the intermediate in the aqueous oxidation of the Si-Si bond of Si(OSiH3)(SiH3)2-SiH3 (a cluster model of silicon under its native oxide) by peracetic acid (3 further explicit waters, etchant at 1 mol/L, multistep oxidation; at this point: adduct) was studied in ωB97M-V/SMD//B3LYP-D4, where its Wiberg bond index of the Si–Si bond to the leaving group equals 0.95, its q_IAO(central Si) equals 0.54 e and its leaving Si atom charge (IAO) equals 0.36 e.
dissociative electron ionisation of isolated CH₃CCl₃ to CCl₃CH₂⁺ + H + 2e⁻ (cation rearranged) (parent molecule: 1,1,1-trichloroethane) was studied in B2GP-PLYP-D3(BJ)//ωB97X-D3(BJ) (remark: this method's mean absolute error is over its lab check's limit), where its reaction threshold energy from thermochemistry at 0 K equals 11.88 eV.
Within r2SCAN on HSE06 geometries, the Ti-O pair (Ti_{In}–Oᵢ) in bixbyite In₂O₃ (Ia3̄) (charge 0, spin 1/2, on the In site with 6 O at a mean 2.19 Å, about C1 symmetry, nucleus: O with 1 Ti at 1.95 Å, 1 O at 2.04 Å and 2 In at 2.12 to 2.23 Å, 2.04 Å from the atom with the most spin) (remark: this charge is never the stable one) is found to have a ¹⁷O quadrupole coupling constant of -4.13 MHz and a ∫(ρ↑ − ρ↓) dV over the atom's Voronoi cell of 0.448 electrons.
Within PBE0-D3(BJ) on r2SCAN+rVV10 geometries, the reaction Si-Si + HCl → Si-Cl + H-Si of one molecule with one Si-Si bond in amorphous Si₄₀C₄₄H₆₀ (SiC:H, [H] = 42 at.%) (lowest found in a search over such bonds) (remark: the same calculation in r2SCAN+rVV10 missed its lab check on reaction energies; the glass is a bond-switching model) is found to have an energy of reaction from the separated gas molecule and glass, negative when energetically favored of -1.00 eV.
Within RPBE//rev-vdW-DF2, the reaction Ni(dmap)2* → Ni(CH3N(CH3)CHCH(CH3)O)(dmap)* + H* on Ni/Si-terminated NiSi(111) precovered with 2.6 Si per nm² (1.54 nm² cell, dmap: 1-dimethylamino-2-propoxide) (remark: it binds differently on the clean surface) is found to have an ETS(covered) − ETS(clean), both relative to the gas phase of 0.46 eV.
Within r2SCAN on r2SCAN+rVV10 geometries, one H2O molecule in TiO₂ with an amorphous structure (at one cell's lowest site, centred 2.32 Å from the nearest atom of the undisturbed glass, closest contact H to O 1.95 Å) (remark: not checked against measurements; a learned potential made the glass; for the intact gas, which may also react with the glass) is found to have an E_sol (vs. free gas, < 0 if bound) of -0.75 eV.
Within r2SCAN on r2SCAN+rVV10 geometries, the adsorbed product of the step O-H* + HfCp2Cl2 → O-Hf(C5H5)2Cl* + HCl on OH-terminated α-cristobalite SiO₂(101) bearing 4.9 single Si–OH groups per square nanometer (coverage 0.61 per nm²) (remark: the product may have lower forms) is found to have a change in the vacuum energy level from the adsorbate-free to the adsorbate-covered surface of -0.82 eV.
Within non-spin-polarized r2SCAN+rVV10//rev-vdW-DF2 in VASP, the reaction CH3CH2CH3* → CH3CH2CH2* + H* on β-Mo2N(001) (remark: the same calculation in rev-vdW-DF2 missed its lab check; these minima needn't be the lowest) is found to have an Ea,fwd (from the adjacent pre-TS minimum) of 0.762 eV and a reverse activation barrier from the local minimum immediately after the transition state of 0.765 eV.
Gd at the Mg position (Gd_{Mg}) in rock-salt MgO (charge +1, no free-carrier scattering, 1e20 defects/cm³) was studied in HSE06 (partly with r2SCAN force constants) + T-matrix and Boltzmann transport (remark: the same calculation in r2SCAN missed its lab check on dopants that give free carriers; the defect's scattering is probably a little low), where its κL reduction at 300 K equals 34 % and its excess thermal resistivity at 300 K equals 9.4 m K/kW.
The reaction Si-O + HBr → Si-Br + H-O of one molecule with one Si-O bond in carbon-doped oxide (SiCOH) with one CH3 per Si (amorphous Si₂₂C₂₂O₃₃H₆₆ model) (at one 1.63 Å bond picked as typical, with the attacked Si bonded to 3 O and 1 C, and the leaving O to 2 Si at an angle of 148° to the bond) was studied in rev-vdW-DF2 on r2SCAN+rVV10 geometries (remark: the same calculation in r2SCAN+rVV10 missed its lab check on reaction energies; the glass is a bond-switching model), where its energy of reaction from the separated gas molecule and glass, negative when energetically favored equals 0.51 eV.
interfacial C in coherently matched Ir(111)/Ru(0001) (one solute atom per 0.77 nm², matched at 1:1 surface cells, rotated by 0°, Ru strained by 0.5% and 0.5%) was studied in DFT (PBEsol) (remark: the same calculation in r2SCAN missed its lab check; an idealized interface, with no sites tried inside the Ru; the conductor would break within itself first), where its Rice-Wang strengthening energy per solute atom (positive = strengthening, negative = embrittling), solute remaining on the Ir surface equals -1.68 eV.
Within DFT-LDA, a parallel bilayer of BN midway between Ab Bc and Ab Ca stacking (under a vertical pressure of 1 GPa, sites lettered from the bottom, anions in capitals) (remark: not checked against measurements) is found to have an energy (enthalpy) relative to Ab Bc stacking of 6.18 meV per unit cell and a d_int (distance between the layers' facing atomic planes) of 3.176 Å.
the gas-phase ligand exchange MoH2Cp2 + AlCl3 → MoH2CpCl + AlCpCl2 was studied in transition-state theory with Eckart tunneling on PBE0-D3(BJ)//ωB97X-D3(BJ) (remark: not checked against measurements; the pair may be trapped as a complex), where its common logarithm of the high-pressure limiting rate coefficient in cm³ molecule⁻¹ s⁻¹ at 100 °C equals -31.4, its common logarithm of the high-pressure limiting rate coefficient in cm³ molecule⁻¹ s⁻¹ at 200 °C equals -26.3, its common logarithm of the high-pressure limiting rate coefficient in cm³ molecule⁻¹ s⁻¹ at 300 °C equals -23.3 and its common logarithm of the high-pressure limiting rate coefficient in cm³ molecule⁻¹ s⁻¹ at 400 °C equals -21.9.
The reaction [C5HF6O2]* + Mo(CO)6 → [C5HF6O2]Mo(CO)5* + CO at a full inhibitor layer of hexafluoroacetylacetone (enol) (bound by Hhfac → C5HO2F6* + ½ H2; 2.6 per nm²) on bare Mo(110) (1.54 nm² cell, gas at 10 Pa) was studied in transition-state theory on r2SCAN+rVV10 (remark: not checked against measurements; a higher saddle may lie on the way; an unconfirmed saddle; with estimated vibrations), where its log10 of the forward prefactor in s⁻¹ at 250 °C, with the adsorbed state as the initial state equals 10.4 and its log10 of the first-order rate constant for reaction of the adsorbed species, in s⁻¹, at 250 °C equals -22.5.
Within DFT (r2SCAN), an O atom (bonded to 1 In and 3 Zn; 3.90 Å from the defect) at interstitial H (charge +1; as a hydroxyl; nearest metals Zn at 2.3 Å, Zn at 2.3 Å, Zn at 2.7 Å, Zn at 2.7 Å and Ga at 2.8 Å) in amorphous InGaZnO_x (In/Ga/Zn molar ratio 2/1/3) (remark: not checked against measurements; a learned potential made the glass; without the cell's charged background, about 0.2 eV higher per unit of positive charge; with the core hole its sign may differ) is found to have an initial-state O 1s core-level shift (CLS) from the mean O binding energy in the defect-free film of 0.06 eV and an O 1s binding energy shift without final-state effects, relative to the same atom in the absence of the defect of 0.07 eV.
titanium segregated at the Mo(110)∥Ru(0001) coincidence interface (substituting for Mo 1.2 Å from the interface plane, one solute atom per 1.05 nm², matched at 15:16 surface cells, rotated by 24.7°, Ru strained by 3% and 0.9%) was studied in DFT (r2SCAN) (remark: not checked against measurements; an idealized interface, with no sites tried inside the Ru), where its solute binding energy relative to a substitutional site in bulk Mo, negative if bound equals -0.10 eV.
Within B2GP-PLYP-D3(BJ)//ωB97X-D3(BJ), the gas-phase dissociation As2 → As + As (parent molecule: diarsenic) (remark: not checked against measurements) is found to have a dissociation energy at 0 K of 3.86 eV.
sphalerite-structure GaN:(Ca,Zr) with 8.33 at.% Ca and 8.33 at.% Zr relative to all cations (stress-free, one quasi-random Ga40Ca4Zr4N48 cell) was studied in r2SCAN+rVV10, where its effective CN of N equals 3.8 and its mean N bond length equals 1.971 Å.
Within PBEsol on r2SCAN geometries, an isolated Cu atom dissolved in compacted a-SiO₂ (charge -1, Fermi level at mid-gap, mean over cells' lowest sites) (remark: not checked against measurements; the glass is a bond-switching model) is found to have a solution energy relative to bulk Cu of 3.97 eV and an insertion energy relative to an isolated Cu atom of -0.11 eV.
w-ZnO:Sr with Sr at 33.3% of cation sites (stress-free, one quasi-random Zn32Sr16O48 cell, uniform polarization reversal through the layered hexagonal structure) was studied in HSE06 on r2SCAN+rVV10 geometries (remark: not checked against measurements), where its energy barrier for polarization reversal equals 127.7 meV per formula unit.
An inhibitor layer of aniline (bound by aniline → C6H6N* + ½ H2) on Ru(0001), with a quarter layer of O in hcp hollows (2×2) (1.76 nm² cell) was studied in optB88-vdW//r2SCAN+rVV10 (remark: r2SCAN+rVV10 missed its lab check on layers' densities and losses), where its reaction energy per newly adsorbed molecule as the surface density rises from 3.4 to 4 molecules/nm² equals -1.05 eV and its reaction energy per newly adsorbed molecule as the surface density rises from 4 to 4.5 molecules/nm² equals 1.20 eV.
Within DFT (PBEsol), rock-salt AlN co-doped with 8.33 at.% Ca and 8.33 at.% Si (cation basis) (stress-free, one quasi-random Al40Ca4Si4N48 cell) (remark: the same calculation in r2SCAN+rVV10 missed its lab check) is found to have an E − Ewz of 242.5 meV per formula unit.
An N atom (in C6H16HfN2; bonded to 2 C and Hf; one of 2 alike) of the adsorbed product of the step N-H* + N-Hf(NEtMe)3* → (N)2Hf(NEtMe)2* + HNEtMe (earlier: Hf(NEtMe)4 binds at N-H and loses NEtMe as HNEtMe) on β-Si₃N₄ (0001) facet functionalized with NH₂ at 6.0/nm² and NH at 6.0/nm² (coverage 0.67 per nm²) was studied in HSE06 ΔSCF on r2SCAN+rVV10 geometries (remark: its lab check passed, but had no case like this; the product may have lower forms), where its N 1s binding energy (referenced to the vacuum level of the adsorbate-free surface, calibrated to one measured line) equals 401.49 eV and its N 1s binding energy shift relative to the substrate peak equals 1.05 eV.
the gas-phase electron-impact dissociative ionization YI + e⁻ → I⁺ + Y + 2e⁻ was studied in B2GP-PLYP-D3(BJ)//ωB97X-D3(BJ) (remark: not checked against measurements; includes a large, rough spin-orbit shift; an atom's spin-orbit lowering may be too small), where its reaction threshold energy from thermochemistry at 0 K equals 14.13 eV.
Mn at the Si position (Mn_{Si}) in 4H-SiC (4H polytype, charge 0, spin 3/2, on the hexagonal site of Si, about C3v symmetry, nucleus: Si with 4 C at 1.87 to 1.89 Å, 3.12 Å from the atom with the most spin, mean of 3 alike) was studied in DD-PBE0 on HSE06 geometries (remark: may be spin-contaminated; the isotropic part lacks core polarization), where its ²⁹Si a_iso equals -14.6 MHz and its anisotropic HF interaction constant b for ²⁹Si (defined by A∥ = a + 2b) equals -1.07 MHz.
An O atom (bonded to 3 In; 2.89 Å from the defect) at an O vacancy holding one H (charge +1; as H on metal; the missing O was bonded to 2 In and 2 Zn; nearest metals Zn at 1.7 Å, Zn at 2.0 Å, In at 2.1 Å, In at 3.0 Å and In at 3.5 Å) in amorphous phase of InGaZnO₄ (270 K/ps quench) was studied in DFT (r2SCAN) (remark: not checked against measurements; a learned potential made the glass; without the cell's charged background, about 0.2 eV higher per unit of positive charge; with the core hole its sign may differ), where its initial-state O 1s core-level shift (CLS) from the mean O binding energy in the defect-free film equals -0.52 eV and its O 1s binding energy shift without final-state effects, relative to the same atom in the absence of the defect equals 0.08 eV.
Within scalar-relativistic r2SCAN, a free pair of neutral strontium and rhenium atoms (lowest electronic state found) is found to have an energy of the HOMO with the atoms 0.8 Å apart of -4.43 eV, an energy of the HOMO with the atoms 0.9 Å apart of -5.82 eV, an energy of the HOMO with the atoms 1 Å apart of -5.05 eV, an energy of the HOMO with the atoms 1.1 Å apart of -4.71 eV, an energy of the HOMO with the atoms 1.2 Å apart of -4.50 eV and an energy of the HOMO with the atoms 1.3 Å apart of -4.37 eV.
Within optB86b-vdW, a 3-layer stack of MoSe2 in AbA BaB AbA stacking (sites lettered from the bottom, anions in capitals) (remark: not checked against measurements) is found to have an E_VBM − E_vac (top side) of -5.246 eV and a CBM vs. vacuum (top surface) of -4.221 eV.
Within TASK on r2SCAN geometries, SiGe (F-43m) with Ga on 3.7% of the Si sites (8.7×10²⁰ cm⁻³) (ordered alloy, periodic array of neutral dopants, at the undoped r2SCAN lattice, no spin-orbit coupling) (remark: not checked against measurements) is found to have a L-valley energy relative to the conduction band minimum in the undoped host of 0.541 eV and a L-valley energy relative to the conduction band edge (doped minus undoped) of -0.002 eV.
an α-PbO₂-type TiO₂ supercell (8 formula units) containing 2 Ta_Ti and 2 N_O substitutional defects (lowest arrangement found, stress-free) was studied in DFT (PBEsol) (remark: the same calculation in r2SCAN+rVV10 missed its lab check; these methods wrongly put other TiO2 phases below rutile; the α-PbO2-type cell's phonons weren't tested), where its energy relative to rutile equals -23.5 meV per formula unit.
Interstitial P in Pb2ZrTiO6 (R3m) was studied in r2SCAN with HSE06 band edges (remark: a lower state may be missing; the guest may have taken a host atom's site), where its lowest stable charge state equals -3 e.
Within HSE06 on r2SCAN+rVV10 geometries, a free-standing (112) film of 8 cation layers cut from tetragonal (P42/nmc) HfO2 (indexed on a 3.6 × 3.6 × 5.2 Å cell, with 3 × (O replaced by NH) on each face per 36 Å² cell) (remark: not checked against measurements; sensitive to the arrangement of H; the k-mesh can miss a band edge) is found to have a mean IE of the two faces of 5.13 eV, a mean electron affinity of the two faces of 0.92 eV and a calculated band gap (counting any surface states) of 4.21 eV.